Simulation summary

Pd13Sn2(010) slab (P-1), 11.9 Å slab
functional: DFT-HSE06
work function: 4.78 eV

LaYPdCu(110) slab (F-43m), 5.0 Å slab
functional: DFT-PBEsol
work function: 2.72 eV

AuSn2Sb(10-10) slab (R-3m), 7.3 Å slab
functional: DFT-HSE06
work function: 4.33 eV

AlCu, (010)-oriented film, thickness ≈ 8 Å, indices referred to the ordered cell, Sn substituted for the outermost Al
functional: DFT-r2SCAN
work function: 4.12 eV

ZrCuAl(11-20) slab (P-6m2), 6.3 Å slab
functional: DFT-HSE06
work function: 4.15 eV

Ni2As (Fm-3m), (111) surface, 15.6 Å film
functional: SOGGA
work function: 4.72 eV

ThCr2Si2-type BaRu2As2(101) slab, 11.8 Å slab
functional: DFT-r2SCAN
work function: 4.19 eV

Zr5Mo(110) slab (P4/mmm), 9.3 Å slab
functional: DFT-PBEsol
work function: 4.16 eV

Hf4NbN5(001) slab (I4/m), 4.5 Å slab
functional: DFT-HSE06
work function: 2.53 eV

LiNi2Si(110) slab (Fm-3m), 7.7 Å slab
functional: DFT-HSE06
work function: 3.99 eV

η-Ti3N2 (R-3m), (11-20) surface, 8.9 Å film
functional: rMS-RPBEl
work function: 2.84 eV

BiSb3Te6(100) slab (Imm2), 4.3 Å slab
functional: DFT-PBEsol
work function: 4.09 eV

Nb2CSSe, V_Se^{0} center in a sheet, periodic cell with 35 atoms
functional: r2SCAN+rVV10+SOC
remark: doubtful
work function: 5.22 eV

Sc4PS4 (I4/m), (110) surface, 5.8 Å film
functional: DFT (LDA)
work function: 3.94 eV

Ti2Si(100) slab (I4/mcm), 9.1 Å slab
functional: DFT-r2SCAN
work function: 2.90 eV

VZrCN (R-3m), (11-20) surface, 7.7 Å film
functional: DFT-HSE06
work function: 2.97 eV

HfNi4P2(001) slab (P42/mnm), 8.8 Å slab
functional: r2SCAN+rVV10
work function: 4.63 eV

Sr4In2Ga (R-3m), (10-11) surface, 9.5 Å film
functional: HSEsol
work function: 2.78 eV

body-centered tetragonal elemental gallium(110) slab, 10.0 Å slab
functional: DFT-r2SCAN
work function: 4.38 eV
experimental value: Ga (A11, Cmce): work function = 4.16 eV (photoelectric)

PdNi2(0001) slab (P-3m1), 12.4 Å slab
functional: DFT-PBEsol
work function: 5.24 eV

NbMo4(010) slab (Fmmm), 9.0 Å slab
functional: HISS
work function: 4.65 eV

Ir4Zn5(110) slab (I4/mmm), 16.9 Å slab
functional: DFT-r2SCAN
work function: 5.11 eV

Fe4PdNi5(110) slab (Pmmm), 4.1 Å slab
functional: HSE03
work function: 4.58 eV

Ti2IrSi2 (C2/m), (010) surface, 5.8 Å film
functional: r2SCAN+SOC
work function: 4.50 eV

LaAu, (001)-oriented film, ca. 9 Å thick, outermost gold exchanged for silver
functional: DFT-PBEsol
work function: 2.94 eV

NiCuAl2(11-20) slab (R3m), 5.5 Å slab
functional: DFT-r2SCAN
work function: 4.46 eV

Mg2Ag3In(10-10) slab (P-3m1), 8.1 Å slab
functional: DFT-PBEsol
remark: doubtful
work function: 3.81 eV

Zr2Ni2In(110) slab (Cmmm), 15.0 Å slab
functional: DFT (LDA)
work function: 3.90 eV

V3C2(0001) slab (R-3c), 4.6 Å slab
functional: DFT-PBEsol
work function: 5.34 eV

Sc4Au2AgGa(11-20) slab (R-3m), 11.9 Å slab
functional: DFT-PBEsol
work function: 3.81 eV

IrB3(11-20) slab (P-6m2), 7.3 Å slab
functional: SG4
work function: 5.37 eV

Zr4NbPd3(110) slab (P4/mmm), 7.2 Å slab
functional: DFT-PBEsol
work function: 4.07 eV